Simulation summary

compound, space group, system, functional, remark, result
AlTi, "P4/mmm, tetragonal", "free-standing 1.71 nm diameter [110] nanowire, indices of the four-atom cell, 40 atoms per repeat, as Al20Ti20", PBEsol on rescaled r2SCAN geometries, -, DOS at EF 0.889 states/(eV atom)
amorphous-phase Co65Mo35, -, "melt-quenched, begun with parallel moments", PBEsol, a learned potential made the glass, density of states at the Fermi energy N(EF) 1.2 states/(eV atom)
Re, "P63/mmc, hexagonal", "free-standing 0.72 nm thick (10-10) film, 6 atomic layers, both faces Re-terminated and cut 0.80 Å above the next layer", PBEsol on rescaled r2SCAN geometries, -, DOS at EF 1.01 states/(eV atom)
AuAl2, Fm-3m, "free-standing 2.9 nm thick (100) film, 19 atomic layers, both faces Al-terminated", PBEsol on rescaled r2SCAN geometries, -, DOS at EF 0.381 states/(eV atom)
Ta, "Im-3m, cubic", "randomly placed Ti atoms on Ta sites, 6.0 per 100 lattice sites", LDA on PBEsol geometries, -, DOS at EF 1.3 states/(eV atom)
Co2Si, "Pnma, orthorhombic", "randomly placed Co vacancies, 6.2 per 100 lattice sites, or 9% of the Co sites, begun with parallel moments", r2SCAN on PBEsol geometries, "any ferromagnetism of this host is weak, and may not be real; this functional tends to overestimate metals' moments", DOS at EF 0.63 states/(eV atom)
W, "Im-3m, cubic", "randomly placed Sb atoms on W sites, 12.0 per 100 lattice sites", r2SCAN on PBEsol geometries, -, DOS at EF 0.43 states/(eV atom)
CuAl2, I4/mcm, "free-standing 1.1 nm thick (100) film, 11 atomic layers, both faces Al-terminated and cut 1.09 Å above the next Al layer, with 3.5 Cl atoms/nm² adsorbed in an ordered layer on the top face", r2SCAN, partly reconstructed from the ideal cut, N(EF) per atom of the conductor 0.342 states/(eV atom)